Calculated properties

We ran HSE06 on r2SCAN+rVV10 geometries on an R-type WSi2N4 bilayer with AbBcBbA BcCaCcB stacking (P = 8 GPa along the layer normal, ABC notation starting at the bottom, uppercase for anion sites) (remark: not checked against measurements) and found that its calculated energy band gap is 2.3 eV.

We ran r2SCAN meta-GGA on cubic Al3Sc (#221) (L12 phase, under P = −2 GPa, tensile loading along [100], remaining stress components relaxed, stress and strain referred to the hydrostatic state) (remark: past the first instability in r2SCAN) and found that its ΔV/V0 at 12.5% tensile strain is 9.0 %, its ΔV/V0 at 15% tensile strain is 10.7 %, its ΔV/V0 at 17.5% tensile strain is 12.4 %, its ΔV/V0 at 20% tensile strain is 14.3 %, its ΔV/V0 at 22.5% tensile strain is 16.4 % and its ΔV/V0 at 25% tensile strain is 18.4 %.

When an O atom (bonded to 1 Ga and 2 Zn; to 1 Ga and 3 Zn without the defect; 3.66 Å from the defect) at interstitial H (charge -1; as H on metal; nearest metals Zn at 1.7 Å, Zn at 1.7 Å, Zn at 2.6 Å, Ga at 2.7 Å and Zn at 2.7 Å) in Ga-Zn-O in the amorphous phase (Ga:Zn at. ratio 1:2) is calculated with LAK on r2SCAN geometries (remark: such values missed their lab check; a learned potential made the glass; usually not the lowest form at this charge), the ¹⁷O C_Q is 2.77 MHz.

When the post-reactive complex for Ta(CH3O)5 + SiH4 → Ta(CH3O)4(SiH3) + CH3OH (silylation, gas phase) (S = 0) is calculated with PBE0-D3(BJ)//ωB97X-D3(BJ) (remark: not checked against measurements), the enthalpy change from the free reactants at 298 K is 66.2 kJ mol⁻¹.

We ran harmonic transition-state theory on r2SCAN+rVV10//rev-vdW-DF2 on the SiH4* + Cl* → SiH3* + HCl* step on the (111) surface of NiSi, Ni/Si-terminated and precovered with 6.9 Cl per nm² (supercell area of 1.16 nm²) (remark: the same calculation in rev-vdW-DF2 missed its lab check on clean surfaces' barriers; the surface itself rearranges; DFT didn't follow the whole path) and found that its 300 °C reverse rate constant per site at unit coverages, log10(k/s⁻¹) is 1.2.

We ran CCSD(T)//ωB97X-D3(BJ) on the gas-phase dissociative ionization e⁻ + HfCl3(OEt) → HfCl3⁺ + OEt + 2 e⁻ (remark: not checked against measurements; a structure keeps a stray imaginary mode) and found that its 0 K thermochemical threshold energy is 13.27 eV.

We ran r2SCAN meta-GGA on a nitrogen-site vacancy next to a titanium substitutional on silicon (V_N–Ti_Si) in β-Si3N4 (ground-state structure at each charge state q) (remark: not checked against measurements) and found that its lowest principal value of the elastic dipole tensor for q = -1, EF = E_VBM (positive = expansive) is 0.4 eV, its intermediate principal value of the force dipole tensor (elastic dipole, positive for dilation of the crystal) in the -1 charge state, EF at the valence band top is 6.6 eV and its maximum eigenvalue of the elastic dipole tensor Pij for q = -1 and EF = E_VBM (positive = expansive) is 10.2 eV.

When gallium diffusing by the vacancy mechanism in cubic HfN (#225) (replacing nitrogen, with a nitrogen-site vacancy as its partner) is calculated with r2SCAN meta-GGA, the QTAIM (Bader) net atomic charge of Ga at the saddle point is -1.34 e, the μ(Ga) at the transition state is 0 Bohr magnetons, the relaxation volume at the saddle point is 17.9 Å³ and the d_min(Ga-Hf) at the TS is 2.24 Å.

We ran r2SCAN on HSE06 geometries on Ta on Hf's site next to Y on Hf's site in monoclinic HfO2 (P21/c) (charge -1, spin 1/2, about C1 symmetry, nucleus: O with 3 Hf at 2.11 to 2.28 Å and 1 Ta at 2.21 Å, 2.21 Å from the atom with the most spin) (remark: the sign means little, as η is near 1) and found that its nuclear quadrupole coupling constant of ¹⁷O is -1.20 MHz.

When an O atom (bonded to 3 Ga; 3.39 Å from the defect) at an O vacancy holding two H (charge 0; as two H on metals; the missing O was bonded to 2 Ga and 1 Zn; nearest metals Ga at 1.8 Å, Ga at 2.4 Å, Zn at 2.6 Å, Ga at 3.0 Å and Ga at 3.6 Å) in amorphous In-Ga-Zn-O (In:Ga:Zn = 1:4:1) is calculated with LAK on r2SCAN geometries (remark: such values missed their lab check; a learned potential made the glass; includes a lasting rearrangement of the glass), the ¹⁷O C_Q is 5.41 MHz.

We ran DD-r2SCAN on a gallium-site vacancy next to a tin substitutional on indium (V_Ga–Sn_In) in CuAu-I ordered In0.5Ga0.5As (#115) (ordered alloy, lowest-energy configuration for each charge state) (remark: not checked against measurements) and found that its (2-/-) charge transition level above the VBM is 0.34 eV, its pressure coefficient of the (-1/-2) transition level relative to the valence band maximum is -8 meV/GPa and its pressure coefficient of EC − ε(-1/-2) is 107 meV/GPa.

We ran DFT (PBEsol) on a single Sn adatom on TiN(111), with a full layer of O in the places of the next N (unreacted with the surface) (remark: the same calculation in r2SCAN+rVV10 missed its lab check; the program warned about an electronic state; an idealized termination) and found that its binding energy relative to the free atom (positive = bound) is 3.19 eV.

When a carbon substitutional on nitrogen next to a boron substitutional on silicon (C_N–B_Si) in sinoite (Si2N2O) (charge -1, spin 1/2, about C1 symmetry, nucleus: O with 1 B at 1.49 Å and 1 Si at 1.59 Å, 2.56 Å from the atom with the most spin) is calculated with HSE06 hybrid DFT, the isotropic ¹⁷O hyperfine constant A_iso is -14.4 MHz, the uniaxial hyperfine constant b of the oxygen-17 nucleus (A∥ = a + 2b) is -4.55 MHz, the nuclear quadrupole coupling constant of ¹⁷O is -6.43 MHz, the EFG asymmetry parameter η is 0.17, the atomic spin population (Voronoi partitioning) is 0.028 electrons and the s-projected spin magnetization within the atom's PAW sphere is 0.002 electrons.

We ran r2SCAN-D4/SMD//B3LYP-D4 on Si–H bond cleavage in the silicon cluster model SiH(SiH3)F-H by OH⁻ in aqueous solution (explicit solvation by 3 further H2O, 1 mol dm⁻³ etchant, by an associative mechanism) (remark: this method missed its lab check; another path, with a much lower barrier, may be taken instead; rough, as its top isn't a saddle) and found that its Gibbs energy of activation at 25 °C taken as the largest increase from the reactants or any preceding minimum is 30.2 kJ mol⁻¹ and its lg(k/s⁻¹) per bond from Eyring theory at 25 °C and c(etchant) = 1 mol/L is 7.5.

When an yttrium substitutional on hafnium next to an aluminum substitutional on zirconium (Y_Hf–Al_Zr) in ordered Hf0.5Zr0.5O2 (#7) (polar orthorhombic phase, Hf and Zr in alternate (001) planes, charge -1, spin 1/2, about C1 symmetry, nucleus: Zr with 7 O at 2.02 to 2.40 Å, 2.4 Å from the atom with the most spin) is calculated with HSE06 hybrid DFT (remark: this charge is never the stable one; the isotropic part is numerically unsure by about 3 MHz; the isotropic part lacks core polarization), the isotropic ⁹¹Zr HFCC is 6.91 MHz.

We ran HSE06 hybrid DFT on an O vacancy with added 2 F near the interface of amorphous Al2O3 on amorphous SiO2 (0.6 Å into the amorphous Al2O3 from interface 1) (remark: one site in one model; a lower structure may be missing; not checked against measurements) and found that its F binding energy, positive when bound, referenced to 2 separate F_i 4.7 Å into a-SiO2, EF at the VBM of a-Al2O3 is 6.01 eV.